DFT results

SevenNet-0 (machine-learned potential) run on Bi₄O₄SeTe (Cmmm) finished: K_0 = 70 GPa
SevenNet-l3i5 (machine-learned potential) run on Nb3AsP2 (C2) finished: K_0 = 181 GPa
PET-OMat-S (machine-learned potential) run on Pt2NiPd2 (Cm) finished: K_0 = 193 GPa
PBE run on ordered Ba₀.₂₅Sr₀.₇₅ (Fm3̄m) finished: K_0 = 11 GPa
optB88-vdW run on ordered Sc₀.₅Al₀.₂₅In₀.₂₅N (Cmmm) finished: K_0 = 189 GPa
MACE-MPA-0 (machine-learned potential) run on Ga4Al4N2As5P (Cm) finished: K_0 = 76 GPa
SevenNet-l3i5 (machine-learned potential) run on YScIn2N4 (P2/m) finished: K_0 = 176 GPa
EAM (force field) run on intermetallic Ni₂Cu₃Au₃ (P2/m) finished: K_0 = 115 GPa